Computed values

According to LDA, hexagonal Hg2SSe (space group No. 186) has a computed band gap of 0.0 eV. According to PET-OMat-S (machine-learned potential), hexagonal TiCu (space group No. 187) (remark: without LO-TO splitting) has a top optical phonon of 247 cm-1. At the HSE06@PBE level, monoclinic MgZnS2 (space group No. 8) (+1.2% (001) biaxial strain) shows a computed smallest direct gap of 3.792 eV. According to PBE, Pd2NiCd (space group Pmm2) (spins alternating (001) planes) has a net moment of 0.0 μB/atom.